## amorphous In-Ga oxide (In:Ga = 1:1), O atom (bonded to 2 In and 1 Ga; 3.06 Å from the defect) at an O vacancy holding one H (charge -1; as H on metal; the missing O was bonded to 4 In; nearest metals In at 2.0 Å, In at 2.1 Å, In at 2.3 Å, In at 2.4 Å and In at 3.8 Å)
HSE06 on r2SCAN geometries results
remark: such values missed their lab check; a learned potential made the glass; it may ionize in a larger cell; metals trap two of the electrons, and in HSE06 such forms are almost never as stable as charge +1
¹⁷O quadrupole coupling constant (C_Q): 5.01 MHz

## indium zinc oxide (amorphous, 1 In per 2 Zn), O atom (bonded to 3 In and 1 Zn; 2.26 Å from the defect) at interstitial H (charge +1; as a hydroxyl; nearest metals In at 2.5 Å, In at 2.5 Å, In at 2.6 Å, In at 2.7 Å and In at 3.5 Å)
LAK on r2SCAN geometries results
remark: such values missed their lab check; a learned potential made the glass; includes a lasting rearrangement of the glass
¹⁷O quadrupole coupling constant (C_Q): -2.30 MHz

## amorphous 5:1:6 indium-gallium-zinc oxide, O atom (bonded to 2 In and 1 Zn; 2.94 Å from the defect) at an O vacancy (charge 0; the missing O was bonded to 2 In and 1 Ga; nearest metals In at 1.6 Å, Ga at 1.7 Å, In at 2.4 Å, Zn at 3.3 Å and In at 3.6 Å)
HSE06 on r2SCAN geometries results
remark: such values missed their lab check; a learned potential made the glass; it may ionize in a larger cell
¹⁷O quadrupole coupling constant (C_Q): 4.37 MHz

## amorphous In-Zn oxide (In:Zn = 1:3), O atom (bonded to 2 In and 2 Zn; 3.60 Å from the defect) at an O vacancy with one H 2.1 Å away (charge -1; as H on metal; the missing O was bonded to 2 In and 2 Zn; the metals nearest to the vacant site are Zn at 1.7 Å, In at 2.0 Å, Zn at 2.3 Å, In at 2.6 Å and Zn at 2.6 Å)
HSE06 on r2SCAN geometries results
remark: such values missed their lab check; a learned potential made the glass; it may ionize in a larger cell; metals trap two of the electrons, and in HSE06 such forms are almost never as stable as charge +1; the sign means little, as η is near 1
¹⁷O quadrupole coupling constant (C_Q): -2.47 MHz

## indium zinc oxide (amorphous, 1 In per 5 Zn), O atom (bonded to 1 In and 3 Zn; 2.69 Å from the defect) at interstitial H (charge -1; as H on metal; nearest metals Zn at 1.6 Å, In at 1.9 Å, Zn at 2.2 Å, Zn at 3.1 Å and In at 3.2 Å)
LAK on r2SCAN geometries results
remark: such values missed their lab check; a learned potential made the glass; usually not the lowest form at this charge; includes a lasting rearrangement of the glass
¹⁷O quadrupole coupling constant (C_Q): -2.18 MHz

## non-crystalline InGaZnO4 formed by cooling at 3 kelvin per picosecond, O atom (bonded to 1 In, 1 Ga and 1 Zn; 3.33 Å from the defect) at interstitial H (charge -1; as H on metal; nearest metals In at 1.8 Å, Zn at 2.5 Å, Ga at 2.9 Å, In at 3.1 Å and Ga at 3.1 Å)
r2SCAN results
remark: such values missed their lab check; a learned potential made the glass; usually not the lowest form at this charge; includes a lasting rearrangement of the glass
¹⁷O quadrupole coupling constant (C_Q): 5.12 MHz
asymmetry parameter η of the electric field gradient tensor: 0.84

## indium gallium oxide (amorphous, 2 In per 1 Ga), O atom (bonded to 2 In and 2 Ga; 2.64 Å from the defect) at an O vacancy (charge +2; the missing O was bonded to 3 Ga; nearest metals Ga at 2.2 Å, Ga at 2.5 Å, Ga at 2.6 Å, Ga at 2.8 Å and Ga at 3.1 Å)
r2SCAN results
remark: such values missed their lab check; a learned potential made the glass; the structure isn't a minimum in HSE06
¹⁷O quadrupole coupling constant (C_Q): 2.88 MHz
asymmetry parameter η of the electric field gradient tensor: 0.74

## amorphous 3:1:1 indium-gallium-zinc oxide, O atom (bonded to 3 In and 1 Zn; 3.30 Å from the defect) at interstitial H (charge -1; as a hydroxyl; nearest metals In at 2.7 Å, In at 2.7 Å, In at 2.7 Å, In at 2.8 Å and Ga at 3.1 Å)
r2SCAN results
remark: such values missed their lab check; a learned potential made the glass; metals trap two of the electrons, and in HSE06 such forms are almost never as stable as charge +1; includes a lasting rearrangement of the glass
¹⁷O quadrupole coupling constant (C_Q): -1.55 MHz
asymmetry parameter η of the electric field gradient tensor: 0.39